Computed values

crystal, functional, "near-Fermi-level density of states (DOS, window half-width ≈ 0.4 eV) [states/eV per atom]"
NTi₂Zn MAX phase, r²SCAN+SOC, 0.494